DFT results

Compound, System, Theory, Remark, Result
an interstitial O2 molecule in amorphous InGaZnO4 (cooled at 270 K/ps), "at a site beside a void where it rests at charge 0 as a triplet O2 molecule, with O bonded to In at 2.60 Å, and O bonded to Zn at 2.37 Å", DD-PBE0, "a learned potential made the glass; not checked against measurements, and a related check on crystals missed; one site in one model", U_eff 0.48 eV
interstitial H atom close to the interface between SiO2 and 4H-SiC(1-100), "2.9 Å into the 4H-SiC from interface 1, bonded to 1 C + 1 Si at charge +1, bonded to 3 Si at charge -1", HSE06, one site in one model; its depth differs with its charge; this method missed its lab check, U_eff (q = 0) -1.15 eV
N vacancy near the SiO2/Si3N4 interface, "distance to interface 1 = 4.6 Å, in a-Si3N4, Si coordination number 3", HISS, one site in one model; not converged with the cell's size; the same calculation in HSE06 missed its lab check, U_eff (q = +1) 2.73 eV; U_eff (q = 0) 0.20 eV; U_eff (q = -2) 0.27 eV
O-site N dopant in amorphous InGaZnO (In/Ga/Zn = 2/3/1), at an O site with original bond lengths of 1.84 and 1.87 Å (Ga–O) and 2.07 Å (In–O), DD-PBE0, "a learned potential made the glass; not checked against measurements, and a related check on crystals missed; a single hole may be bound too weakly; one site in one model", U_eff 0.65 eV
missing O atom near the interface of Al2O3 with 4H-SiC(0001), "0.5 Å into the amorphous Al2O3 from interface 2, the C face, (000-1), of 4H-SiC against Al2O3, at a site bonded to 1 Al + 1 C", HSE06, one site in one model; a lower structure may be missing; this method missed its lab check, U_eff (q = +1) 0.37 eV
peroxo species hosting self-trapped holes (charge state +2) in amorphous In-Ga-Zn-O (cation composition 1:4:1), "on atoms within a few Å of an O site at the VBM, initially bonded to Ga (1.80 Å), In (2.07 Å) and Zn (2.09 Å)", HISS, "a learned potential made the glass; not checked against measurements, and a related check on crystals missed; a single hole may be bound too weakly; one site in one model; includes a lasting rearrangement of the glass", U_eff -1.87 eV
O-site N dopant in amorphous InGaZnO (In/Ga/Zn = 4/2/3), "where the removed O had bonds to Ga (1.88 Å), Zn (2.05 and 2.06 Å) and In (2.41 Å)", HSE06 (relaxed in HSE06), "a learned potential made the glass; not checked against measurements, and a related check on crystals missed; one site in one model", U_eff -0.62 eV
a Si vacancy near the interface of Si3N4 on Si(001), "5.5 Å into the Si from interface 2, at a site bonded to 4 Si", r2SCAN, one site in one model; the same calculation in HSE06 missed its lab check, U_eff (q = -1) 0.27 eV
peroxo species hosting self-trapped holes (charge state +2) in amorphous In-Ga-Zn-O (cation composition 1:3:2), "in a few-Å radius around an O site at the VB edge, original nearest neighbors Ga 1.84 Å, Ga 1.86 Å, Zn 1.97 Å", HSE06, "a learned potential made the glass; not checked against measurements, and a related check on crystals missed; a single hole may be bound too weakly; one site in one model", U_eff -0.40 eV
interstitial O in amorphous In-Ga-Zn oxide (In:Ga:Zn = 2:1:1), "at a site where it rests at charge 0 as a peroxide ion, with O bonded to In at 2.25 Å, In at 2.34 Å, and O bonded to In at 2.23 Å, In at 2.29 Å, In at 2.30 Å", DD-PBE0, "a learned potential made the glass; not checked against measurements, and a related check on crystals missed; a single hole may be bound too weakly; one site in one model; a lower form of another sort isn't counted", U_eff -0.81 eV
N on O's site in amorphous In-Zn oxide (In:Zn = 1:5), "at an O site originally bonded to Zn at 1.98 Å, Zn at 2.01 Å, In at 2.16 Å, In at 2.23 Å", HISS, "a learned potential made the glass; not checked against measurements, and a related check on crystals missed; a single hole may be bound too weakly; one site in one model", U_eff -0.08 eV
nitrogen vacancy (V_N) in the vicinity of the Si4O5N2/Si(001) interface, "distance to interface 2 = 1.0 Å, in a-Si4O5N2, Si coordination number 3", r2SCAN, one site in one model; the defect moves or rebonds away from this site; the same calculation in HSE06 missed its lab check, U_eff (q = 0) 0.78 eV